| crystal | case | functional | remark | quadrupole coupling C_Q of ⁶⁷Zn [MHz] | field-gradient asymmetry η |
|---|---|---|---|---|---|
| InGaZnO4 (amorphous, low density, 5.24 g/cm³) | Zn atom (bonded to 4 O; 3.80 Å from the defect) at an O vacancy holding one H (charge +1; as H on metal; the missing O was bonded to 2 In and 1 Ga; nearest metals Ga at 1.8 Å, In at 2.3 Å, In at 2.4 Å, Ga at 3.3 Å and In at 3.4 Å) | r2SCAN meta-GGA | such values missed their lab check; a learned potential made the glass | 26.0 | 0.30 |